Simulation summary

- vanadium tetraphosphide (VP4) (C2/c): PBEsol (remark: without LO-TO splitting) ω_max(Γ) 502 cm^-1
- Zn2Ge (Fm-3m): r²SCAN+D3(BJ)-ATM mean atomic volume 17 Å^3/atom